According to r2SCAN, the fcc Cu(111) / 6.8 O atoms per nm² / hcp Ru(0001) junction (listed from the bottom up, matched at 13:12 surface cells, strained by up to 1.4%, each crystal's close-packed rows turned from the last one's by 16°) (remark: an idealized interface; a lower structure may exist) has an average net charge of the interlayer's oxygen atoms from Bader partitioning of -1.03 e, a shortest O–Cu interatomic distance of 1.85 Å and a shortest O–Ru interatomic distance of 1.96 Å.
According to r2SCAN, the TiSi(010)/O/TiSi(010) sandwich (FeB-type TiSi, 7.7 O atoms per nm²) (listed from the bottom up, close-packed rows parallel) (remark: an idealized interface) has an average net charge of the interlayer's oxygen atoms from Bader partitioning of -1.36 e, a shortest O–Si interatomic distance of 1.69 Å and a shortest O–Ti interatomic distance of 1.92 Å.
At the r2SCAN level, a junction of two Si-terminated CaF2-type CoSi₂(111) electrodes separated by a layer of O with an areal density of 27.8 atoms nm⁻² (listed from the bottom up, close-packed rows parallel, the two leads aligned) (remark: an idealized interface; a lower structure may exist) shows an average net charge of the interlayer's oxygen atoms from Bader partitioning of -1.68 e, a shortest O–Si interatomic distance of 1.60 Å and a shortest O–Co interatomic distance of 2.18 Å.
At the r2SCAN level, the C54-TiSi₂(001)/O (6.8 nm⁻²)/C54-TiSi₂(001) junction (listed from the bottom up, close-packed rows parallel, with a the shortest axis and c the longest) (remark: an idealized interface; a lower structure may exist) shows an average net charge of the interlayer's oxygen atoms from Bader partitioning of -1.58 e, a shortest O–Si interatomic distance of 1.67 Å and a shortest O–Ti interatomic distance of 1.99 Å.
According to r2SCAN, the fcc Ir(111) / 3.5 O atoms per nm² / fcc Ir(111) junction (listed from the bottom up, close-packed rows parallel, the two leads aligned) (remark: an idealized interface) has an average net charge of the interlayer's oxygen atoms from Bader partitioning of -0.84 e and a shortest O–Ir interatomic distance of 1.94 Å.
At the r2SCAN level, the B20 CoSi(001) homojunction at an interfacial O coverage of 15.6 atoms nm⁻² (listed from the bottom up, close-packed rows parallel) (remark: an idealized interface; a lower structure may exist) shows an average net charge of the interlayer's oxygen atoms from Bader partitioning of -1.67 e, a shortest O–Si interatomic distance of 1.58 Å and a shortest O–Co interatomic distance of 1.96 Å.
According to r2SCAN, the Ir2Si-terminated MnP-type IrSi(101) / 2.4 O atoms per nm² / Ir2Si-terminated MnP-type IrSi(101) junction (listed from the bottom up, close-packed rows parallel, the two leads aligned) (remark: an idealized interface) has an average net charge of the interlayer's oxygen atoms from Bader partitioning of -1.56 e, a shortest O–Si interatomic distance of 1.72 Å and a shortest O–Ir interatomic distance of 2.08 Å.
According to r2SCAN, the fcc Cu(001)/O/fcc Cu(001) junction with 7 O atoms per nm² (listed from the bottom up, close-packed rows parallel) (remark: an idealized interface) has an average net charge of the interlayer's oxygen atoms from Bader partitioning of -1.13 e and a shortest O–Cu interatomic distance of 1.99 Å.
At the r2SCAN level, the bcc Mo(110) / 7.1 O atoms per nm² / bcc W(110) junction (listed from the bottom up, strained by up to 0.3%, close-packed rows parallel) (remark: an idealized interface) shows an average net charge of the interlayer's oxygen atoms from Bader partitioning of -1.21 e, a shortest O–Mo interatomic distance of 1.98 Å and a shortest O–W interatomic distance of 2.06 Å.
At the r2SCAN level, the C40 TaSi₂(0001) homojunction at an interfacial O coverage of 6.7 atoms nm⁻² (listed from the bottom up, close-packed rows parallel) (remark: an idealized interface; a lower structure may exist) shows an average net charge of the interlayer's oxygen atoms from Bader partitioning of -1.55 e, a shortest O–Si interatomic distance of 1.70 Å and a shortest O–Ta interatomic distance of 2.01 Å.